Calculated properties

ωB97M-V//r2SCAN+rVV10 predicts that tricarbonyl(cycloheptatriene)molybdenum adsorbed on a full inhibitor layer of butylphosphonic acid (bound by BuPO3H2 + OH* → PC4H10O3* + H2O; 3.4 per nm²) on a-SiO2 (4.1 OH/nm²) (in-plane cell area 1.45 nm²) (remark: not checked against measurements; one patch of a glass that a learned potential made; the slab has a lower form) has a molecular E_ads, negative for exothermic adsorption of -0.82 eV.